Calculations on AlPt<sub>4</sub>Hf (space group Amm2) with DFT (r2SCAN) yield a computed band gap of 0.00 eV. With r2SCANh, we obtain for Ti<sub>2</sub>ON<sub>2</sub> (space group Iba2) a computed band gap of 1.88 eV. Calculations on La<sub>4</sub>BaSi<sub>3</sub>O<sub>13</sub> (space group P6<sub>3</sub>) with DFT (r2SCAN) yield a computed band gap of 5.17 eV. With DFT (r2SCAN), we obtain for AuV<sub>2</sub>Ge (space group P4) a computed band gap of 0.00 eV. Calculations on AlScSiO<sub>5</sub> (space group P-1) with DFT (r2SCAN) yield a computed band gap of 5.25 eV. Calculations on Os<sub>3</sub>Zr<sub>3</sub>HfSi<sub>2</sub> (space group P-62m) with DFT (r2SCAN) yield a computed band gap of 0.00 eV. With DFT (r2SCAN), we obtain for BaSc2Sn3 (space group C2/m) a computed band gap of 0.00 eV. With hybrid DFT (HSE06), we obtain for K3AsTeS3 (space group Pnma) a computed band gap of 2.72 eV.